Computed values

Q: What does DFT-r2SCAN give for monoclinic V2KRb2CsO7 in C2/m, no. 12?
A: The nearest neighbours (V–O) is 1.68 Å, the nearest neighbours (K–O) is 2.65 Å, the nearest neighbours (Rb–O) is 2.85 Å and the nearest neighbours (Cs–O) is 2.88 Å.

Q: What does DFT-r2SCAN give for tetragonal AgMg2Sc in I4/mmm, no. 139?
A: The nearest neighbours (Sc–Ag) is 2.89 Å, the nearest neighbours (Mg–Ag) is 2.93 Å and the nearest neighbours (Mg–Mg) is 3.06 Å.

Task: estimate the DFT-r2SCAN result for monoclinic Ag2NbO6P in C2/m, no. 12.
Answer: nearest neighbours (P–O) 1.52 Å, nearest neighbours (Nb–O) 1.78 Å and nearest neighbours (Ag–O) 2.27 Å

Q: What does DFT-r2SCAN give for tetragonal CsBr2F11 in I4/mcm, no. 140?
A: The nearest neighbours (Br–F) is 1.75 Å and the nearest neighbours (Cs–F) is 3.07 Å.

Task: estimate the DFT-r2SCAN result for RbKMg2H6 in P4/mmm.
Answer: nearest neighbours (Mg–H) 1.98 Å, nearest neighbours (K–H) 2.82 Å and nearest neighbours (Rb–H) 2.86 Å

Task: estimate the DFT-r2SCAN result for TaCuGe in Pnma.
Answer: nearest neighbours (Cu–Ge) 2.38 Å and nearest neighbours (Ta–Ge) 2.68 Å

Q: What does DFT-r2SCAN give for CaAgSe2 in P4/mmm?
A: The nearest neighbours (Ag–Se) is 2.86 Å and the nearest neighbours (Ca–Se) is 2.86 Å.

Q: What does r2SCAN+rVV10 give for triclinic LaNaP2Se6 in P-1, no. 2?
A: The nearest neighbours (P–Se) is 2.17 Å, the nearest neighbours (Na–Se) is 2.96 Å and the nearest neighbours (La–Se) is 3.05 Å.

Q: What does r2SCAN+rVV10 give for monoclinic GaNiBa in C2/m, no. 12?
A: The nearest neighbours (Ni–Ga) is 2.40 Å and the nearest neighbours (Ba–Ni) is 3.00 Å.

Task: estimate the DFT-r2SCAN result for hexagonal SnSc2 in P6_3/mmc, no. 194.
Answer: nearest neighbours (Sc–Sn) 2.91 Å and nearest neighbours (Sc–Sc) 3.09 Å

Q: What does r2SCAN+U give for CuAuF6 in P21/c?
A: The nearest neighbours (Cu–F) is 1.85 Å and the nearest neighbours (Au–F) is 1.94 Å.

Q: What does DFT-r2SCAN give for hexagonal Ga2Ir3Y in P6/mmm, no. 191?
A: The nearest neighbours (Ir–Ga) is 2.50 Å and the nearest neighbours (Y–Ga) is 3.20 Å.

Q: What does DFT-r2SCAN give for CaAl2Si2O8 in P-3c1?
A: The nearest neighbours (Si–O) is 1.58 Å, the nearest neighbours (Al–O) is 1.70 Å and the nearest neighbours (Ca–O) is 2.42 Å.

Task: estimate the r2SCAN+rVV10 result for CH3OSCl in P21/c.
Answer: nearest neighbours (C–H) 1.09 Å, nearest neighbours (O–S) 1.47 Å and nearest neighbours (S–Cl) 2.16 Å

Q: What does DFT-r2SCAN give for tetragonal In7CuLa2 in P4mm, no. 99?
A: The nearest neighbours (Cu–In) is 2.50 Å, the nearest neighbours (In–In) is 2.72 Å and the nearest neighbours (La–In) is 3.48 Å.

Q: What does DFT-r2SCAN give for orthorhombic Al3Zn2Sr3 in Cmcm, no. 63?
A: The nearest neighbours (Zn–Al) is 2.58 Å, the nearest neighbours (Sr–Zn) is 3.27 Å and the nearest neighbours (Sr–Al) is 3.28 Å.